{"compound": "Ta₂NbMoB₄", "space_group": "No. 38", "system": "neutral B-site vacancy (site 3 of 3), 24-site supercell", "method": "r²SCAN", "N(E) within ~0.4 eV of E_F [states/eV per atom]": 0.258}
{"compound": "6R-TaSe₂", "system": "substitutional P impurity at the Se site (site 4 of 4), doped with 6.25% phosphorus", "method": "r²SCAN", "remark": "doubtful: the cells may differ in a second way, such as a distortion that only some of them made, so their differences needn't come from the stated change", "N(E) within ~0.4 eV of E_F [states/eV per atom]": 0.493}
{"compound": "La₂ZrRh₄Sb₃", "space_group": "No. 115", "method": "r²SCAN", "N(E) within ~0.4 eV of E_F [states/eV per atom]": 0.692}
{"compound": "MgPd7Sb2As2", "space_group": "C2/m", "method": "r2SCAN+rVV10+SOC", "N(E) within ~0.4 eV of E_F [states/eV per atom]": 0.428}
{"compound": "CuCo₂Sn₂", "space_group": "No. 13", "system": "substitutional Ni impurity at the Co site (11-fold site), substituted fraction x = 1/12", "method": "r²SCAN", "N(E) within ~0.4 eV of E_F [states/eV per atom]": 0.514, "near-E_F spin polarization [%]": -14.35, "total spin moment m_s of the cell [Bohr magnetons]": 6.279, "maximum spin magnetic moment on a single atom [Bohr magnetons]": 1.046}
{"compound": "MoCoGe₄", "space_group": "No. 26", "system": "neutral native Mo interstitial, 24-site supercell", "method": "GGA-PBEsol", "N(E) within ~0.4 eV of E_F [states/eV per atom]": 0.420}
{"compound": "Fe₂CoPt₇Ni₄", "space_group": "No. 99", "system": "substitutional Cu impurity at the Ni site (site 3 of 4), doped with 12.5% copper", "method": "r²SCAN", "N(E) within ~0.4 eV of E_F [states/eV per atom]": 0.866, "near-E_F spin polarization [%]": -57.15, "total spin moment m_s of the cell [Bohr magnetons]": 28.28, "maximum spin magnetic moment on a single atom [Bohr magnetons]": 3.284}
{"compound": "Nb₂WTiO₈", "space_group": "No. 65", "method": "r2SCAN+D3(BJ)-ATM", "N(E) within ~0.4 eV of E_F [states/eV per atom]": 0.362}
{"compound": "NaBi₂", "space_group": "No. 227", "system": "substitutional K impurity at the Na site, doped with 12.5% potassium", "method": "r2SCAN+D3(BJ)", "remark": "doubtful", "N(E) within ~0.4 eV of E_F [states/eV per atom]": 0.263}
{"compound": "Y₃RuGa₃Ge₂", "space_group": "No. 157", "system": "neutral antisite Ga on the Ge sublattice, 27-site supercell", "method": "r²SCAN", "N(E) within ~0.4 eV of E_F [states/eV per atom]": 0.336}
{"compound": "Co₃Ga₂Al", "space_group": "No. 123", "system": "neutral O interstitial defect, 24-site supercell", "method": "r²SCAN", "N(E) within ~0.4 eV of E_F [states/eV per atom]": 0.530}
{"compound": "AgInGa₅", "space_group": "No. 123", "system": "substitutional Pd impurity at the Ag site, substituted fraction x = 1/8", "method": "optB88-vdW", "N(E) within ~0.4 eV of E_F [states/eV per atom]": 0.384}
{"compound": "PdAl5", "space_group": "I4/mcm", "method": "BEEF-vdW", "N(E) within ~0.4 eV of E_F [states/eV per atom]": 0.288}
{"compound": "Hf3Rh2NiGa3", "space_group": "P31m", "system": "neutral Rh vacancy, 27-atom cell", "method": "vdW-DF3-opt1", "N(E) within ~0.4 eV of E_F [states/eV per atom]": 0.549}
{"compound": "Sr3HfAl2O9", "space_group": "P-3m1", "system": "neutral O vacancy (next to 1 Al and 1 Hf), 45-atom cell", "method": "WC", "N(E) within ~0.4 eV of E_F [states/eV per atom]": 0.440}
{"compound": "Au₄InP₁₀", "space_group": "No. 160", "method": "GGA-PBEsol", "N(E) within ~0.4 eV of E_F [states/eV per atom]": 0.270}
{"compound": "L12 Ni3Sn", "space_group": "Pm-3m", "system": "Ca substituting for Ni, 8.33% Ca", "method": "r²SCAN", "N(E) within ~0.4 eV of E_F [states/eV per atom]": 0.652}
{"compound": "Sc₂PdCu", "space_group": "No. 225", "method": "HSE", "N(E) within ~0.4 eV of E_F [states/eV per atom]": 0.543}
{"compound": "La₂Ag₃CuAl₄", "space_group": "No. 115", "system": "neutral antisite La on the Al sublattice (site 1 of 3), 40-site supercell", "method": "r²SCAN", "N(E) within ~0.4 eV of E_F [states/eV per atom]": 0.568}
{"compound": "Mg₄Rh₂AuCu", "space_group": "No. 166", "system": "neutral Au-site vacancy, 32-site supercell", "method": "r²SCAN", "N(E) within ~0.4 eV of E_F [states/eV per atom]": 0.357}
{"compound": "SrCaAuAl", "space_group": "No. 38", "system": "neutral Ca-site vacancy, 24-site supercell", "method": "HISS", "N(E) within ~0.4 eV of E_F [states/eV per atom]": 0.581}
{"compound": "Nb₃Mo₄", "space_group": "No. 160", "system": "neutral antisite Mo on the Nb sublattice (site 3 of 3), 28-site supercell", "method": "r²SCAN", "N(E) within ~0.4 eV of E_F [states/eV per atom]": 0.531}
{"compound": "Sc12GaAl3", "space_group": "P4/mmm", "system": "neutral Sc vacancy (site 4 of 5), 32-atom cell", "method": "r²SCAN", "N(E) within ~0.4 eV of E_F [states/eV per atom]": 1.228}
{"compound": "RuCo", "space_group": "R-3m", "system": "Ag substituting for Ru (next to 6 Co and 6 Ru), 25% Ag", "method": "GAM", "N(E) within ~0.4 eV of E_F [states/eV per atom]": 1.248, "near-E_F spin polarization [%]": -34.42, "total spin moment m_s of the cell [Bohr magnetons]": 8.226, "maximum spin magnetic moment on a single atom [Bohr magnetons]": 1.933}
{"compound": "Li₄AgCu", "space_group": "No. 38", "method": "HSE", "N(E) within ~0.4 eV of E_F [states/eV per atom]": 0.292}
{"compound": "Y3AuZn2AlGa2", "space_group": "Amm2", "method": "LDA", "N(E) within ~0.4 eV of E_F [states/eV per atom]": 0.489}
{"compound": "1T-PtSe₂", "system": "neutral antisite Se on the Pt sublattice, 27-site supercell", "method": "r2SCAN+D3(BJ)", "remark": "doubtful", "N(E) within ~0.4 eV of E_F [states/eV per atom]": 0.237}
{"compound": "HfTa₃V₈", "space_group": "No. 156", "system": "neutral antisite Ta on the vanadium sublattice (site 3 of 4), 36-site supercell", "method": "HSE", "N(E) within ~0.4 eV of E_F [states/eV per atom]": 0.915}
{"compound": "Y5Ni2Te", "space_group": "Fmmm", "method": "GGA-PBEsol", "remark": "doubtful: it relaxed to a cell whose proportions differ from the given one's by over 8%", "N(E) within ~0.4 eV of E_F [states/eV per atom]": 1.014}
{"compound": "Sc3CoAl5", "space_group": "Amm2", "system": "neutral Co interstitial, 36-atom cell", "method": "r²SCAN", "N(E) within ~0.4 eV of E_F [states/eV per atom]": 0.496}
{"compound": "Ta₆Co₁₂AsP₁₁", "space_group": "No. 157", "method": "GGA-PBEsol", "N(E) within ~0.4 eV of E_F [states/eV per atom]": 0.579}
{"compound": "Ni3InN", "space_group": "Pm-3m", "method": "SCAN+rVV10", "N(E) within ~0.4 eV of E_F [states/eV per atom]": 0.374}